## fluorine adatom on boron-precovered molybdenum (110) (23.2 × 10¹⁴ B atoms/cm²), slab cell with a surface area of 1.12 nm²
RPBE//rev-vdW-DF2 results
remark: the same calculation in rev-vdW-DF2 missed its lab check on clean surfaces
adsorption energy (negative if bound): -4.57 eV
change in adsorption energy from the clean surface (positive if weaker): 0.04 eV

## trisilylamine adsorbed on amorphous SiO2 with 4.1 Si-CH3 per nm², undissociated, 0.69 molecules/nm²
RPBE-D3//r2SCAN+rVV10 results
remark: not checked against measurements; one small patch, and a learned potential made the glass
adsorption energy (negative if bound): -0.59 eV

## atomic F adsorbed on bare 4H-SiC(11-20), adsorbate loading of 0.93 per nm²
HSE06-D3//r2SCAN+rVV10 results
remark: the same calculation in r2SCAN+rVV10 missed its lab check
adsorption energy (negative if bound): -5.21 eV
adsorption energy (against half a free F2 molecule): -4.44 eV

## CoCp2 adsorbed on hydroxylated hexagonal La2O3(0001), with 10.0 OH per nm², undissociated, 0.83 molecules/nm²
rev-vdW-DF2//r2SCAN+rVV10 results
remark: not checked against measurements; one of several forms of this termination; the surface is metastable, as it has a lower form
adsorption energy (negative if bound): -0.61 eV

## HfCp2Me2 adsorbed on Si(100)-(2×1), with one H on each dimer atom, coverage 0.85 per nm², intact
rev-vdW-DF2//r2SCAN+rVV10 results
remark: not checked against measurements
adsorption energy (negative if bound): -0.50 eV

## octafluorocyclobutane adsorbed on Si0.5Ge0.5(100), with OH on each dimer's Si and H on its Ge, on alternate sides of the row, undissociated, 0.82 molecules/nm²
rev-vdW-DF2//r2SCAN+rVV10 results
remark: not checked against measurements; one random arrangement of the alloy
adsorption energy (negative if bound): -0.33 eV

## SiCl3OH adsorbed on Si-terminated tetragonal MoSi2(112)
r2SCAN+rVV10//rev-vdW-DF2 results
remark: the same calculation in rev-vdW-DF2 missed its lab check
adsorption energy (negative if bound): -0.59 eV
formation energy (against H2O(g), SiH4(g), HCl(g) and H2(g)): -4.08 eV

## SiH<sub>4</sub>/a-Si<sub>3</sub>N<sub>4</sub> (4.3 NH<sub>2</sub> nm⁻², 4.3 NH nm⁻²), undissociated, 0.86 molecules/nm²
HSE06-D3//r2SCAN+rVV10 results
remark: not checked against measurements; one small patch, and a learned potential made the glass; the surface is metastable, as it has a lower form
adsorption energy (negative if bound): -0.48 eV

## SiH4 adsorbed on Ru(0001) precovered with 7.9 O per nm², 1.02 nm² cell
rev-vdW-DF2 results
remark: this method missed its lab check on clean surfaces; it may split as it lands
adsorption energy (negative if bound): -1.83 eV

## B<sub>2</sub>H<sub>6</sub> on freestanding 1L-MoS<sub>2</sub>, undissociated, 0.72 molecules/nm²
HSE06-D3//r2SCAN+rVV10 results
remark: not checked against measurements
adsorption energy (negative if bound): -0.32 eV

## O2 adsorbed on Hf/N-terminated HfN(100)
rev-vdW-DF2 results
remark: this method missed its lab check; the program warned about an electronic state
adsorption energy (negative if bound): -4.17 eV
formation energy (against H2O(g) and H2(g)): 0.68 eV

## Cl* on Co(0001)
optB88-vdW//rev-vdW-DF2 results
remark: the same calculation in rev-vdW-DF2 missed its lab check
adsorption energy (negative if bound): -3.73 eV
formation energy (against HCl(g) and H2(g)): -1.53 eV

## HCl on freestanding 1L-WS<sub>2</sub>, undissociated, 0.72 molecules/nm²
rev-vdW-DF2//r2SCAN+rVV10 results
remark: not checked against measurements
adsorption energy (negative if bound): -0.16 eV

## H2 adsorbed on bare C54-TiSi2(001), coverage 0.64 per nm², intact
rev-vdW-DF2 results
remark: not checked against measurements; the thin slab distorts; the surface is metastable, as it has a lower form
adsorption energy (negative if bound): -0.39 eV

## SiH2Cl2 adsorbed on bare MgO(100), coverage 0.71 per nm², intact
ωB97M-V//r2SCAN+rVV10 results
remark: not checked against measurements; a bond of the surface opens
adsorption energy (negative if bound): -1.45 eV

## atomic H adsorbed on diamond(100)-(2×1), with one H on each dimer atom, adsorbate loading of 0.99 per nm²
rev-vdW-DF2//r2SCAN+rVV10 results
remark: not checked against measurements
adsorption energy (negative if bound): -0.10 eV
adsorption energy (against half a free H2 molecule): 2.33 eV

## atomic I adsorbed on Si-terminated CoSi2(111) precovered with 7.2 I per nm², slab cell with a surface area of 1.12 nm²
optB88-vdW//rev-vdW-DF2 results
remark: the same calculation in rev-vdW-DF2 missed its lab check on clean surfaces
adsorption energy (negative if bound): -1.91 eV
change in adsorption energy from the clean surface (positive if weaker): 0.55 eV

## SF<sub>6</sub> adsorbate on TiN(111) with a mixed O/O-H termination (2:1) that completely fills the next-layer N sites, undissociated, 1.08 molecules/nm²
r2SCAN+rVV10 results
remark: not checked against measurements; an idealized termination; at best metastable, as a reacted form is lower in r2SCAN+rVV10
adsorption energy (negative if bound): -0.30 eV

## RhCl(PF3)2 on H/Rh(111) at an H precoverage of 12.7 atoms/nm², 1.57 nm² cell
r2SCAN+rVV10//rev-vdW-DF2 results
remark: the same calculation in rev-vdW-DF2 missed its lab check on clean surfaces; the slab's lower magnetic state isn't used
adsorption energy (negative if bound): -3.30 eV

## AlMe3 adsorbed on a free monolayer of h-BN, undissociated, 0.74 molecules/nm²
rev-vdW-DF2//r2SCAN+rVV10 results
remark: not checked against measurements; counts from the monomer, though the vapour can be largely dimers
adsorption energy (negative if bound): -0.52 eV

## adsorbed CH<sub>3</sub>NCCH<sub>2</sub> on Al/Ni-terminated NiAl(110)
RPBE//rev-vdW-DF2 results
remark: the same calculation in rev-vdW-DF2 missed its lab check
adsorption energy (negative if bound): -0.70 eV
formation energy (against CH4(g), NH3(g) and H2(g)): 4.67 eV

## C<sub>6</sub>H<sub>6</sub> adsorbate on Ni(111)
optB88-vdW//rev-vdW-DF2 results
remark: the same calculation in rev-vdW-DF2 missed its lab check
adsorption energy (negative if bound): -1.63 eV
formation energy (against CH4(g) and H2(g)): 4.65 eV

## HCN/β-Mo<sub>2</sub>N(001) (mixed Mo/N termination)
RPBE//rev-vdW-DF2 results
remark: the same calculation in rev-vdW-DF2 missed its lab check
adsorption energy (negative if bound): -1.51 eV
formation energy (against CH4(g), NH3(g) and H2(g)): 1.69 eV

## adsorbed SiH<sub>3</sub> on hydroxylated alpha-Al<sub>2</sub>O<sub>3</sub>(0001), 15.3 bridging OH/nm², undissociated, 0.73 molecules/nm²
ωB97M-V//r2SCAN+rVV10 results
remark: not checked against measurements
adsorption energy (negative if bound): -0.32 eV

## H<sub>2</sub>S(ads) on clean Au(111), undissociated, 0.86 molecules/nm²
vdW-DF2 results
remark: the same calculation in r2SCAN+rVV10 missed its lab check; the real surface's reconstruction is left out
adsorption energy (negative if bound): -0.30 eV

## SiHMe3 adsorbed on bare InP(110), coverage 0.68 per nm², intact
HSE06-D3//r2SCAN+rVV10 results
remark: the same calculation in r2SCAN+rVV10 missed its lab check
adsorption energy (negative if bound): -0.83 eV

## Ni(iPr-dad)2 adsorbed on Ni-terminated δ-Ni2Si(100) (axes b < a < c), iPr-dad: 1,4-diisopropyl-1,4-diazabutadiene
rev-vdW-DF2 results
remark: this method missed its lab check
adsorption energy (negative if bound): -2.17 eV
formation energy (against Ni(s), CH4(g), NH3(g) and H2(g)): 13.58 eV

## (benzene)(1,3-cyclohexadiene)ruthenium adsorbed on bare α-MoO3(010), undissociated, 0.77 molecules/nm²
rev-vdW-DF2//r2SCAN+rVV10 results
remark: not checked against measurements; the gap nearly closes, so it's sensitive to the cell and method
adsorption energy (negative if bound): -1.13 eV

## Si(OH)(OtBu)3 adsorbed on bare Cu(111), coverage 0.67 per nm², intact
vdW-DF2 results
remark: the same calculation in r2SCAN+rVV10 missed its lab check
adsorption energy (negative if bound): -0.81 eV

## HfCl<sub>4</sub>/hydroxylated m-HfO<sub>2</sub>(001), bridging OH density 7.6 nm⁻², undissociated, 0.95 molecules/nm²
RPA+rSE@PBEsol//r2SCAN+rVV10 results
remark: not checked against measurements; partly dissociated, with a bond stretched by over 18%
adsorption energy (negative if bound): -2.95 eV

## SiI<sub>2</sub> on the silicon-terminated IrSi(011) surface, Miller index referred to axes b < a < c
rev-vdW-DF2 results
remark: this method missed its lab check
adsorption energy (negative if bound): -3.35 eV
formation energy (against HI(g), SiH4(g) and H2(g)): -3.43 eV

## F* on clean NiO(100), adsorbate loading of 0.73 per nm²
r2SCAN+rVV10 results
remark: not checked against measurements; the gap nearly closes, so it's sensitive to the cell and method; no Hubbard U
adsorption energy (negative if bound): -2.93 eV
adsorption energy (against half a free F2 molecule): -2.07 eV